## indium vacancy (V_In) close to the interface of arsenic-terminated In0.5Ga0.5As(001) with Al2O3, 8.4 Å into the In0.5Ga0.5As from interface 2, the lower As-terminated (001) face of In0.5Ga0.5As against Al2O3, at a site bonded to 4 As
DFT (r2SCAN) results
remark: one site in one model; one charge is only metastable; the defect moves or rebonds away from this site; a broken-symmetry spin state; the same calculation in HSE06 missed its lab check
transition level above valence band of In0.5Ga0.5As (0/-1): -0.14 eV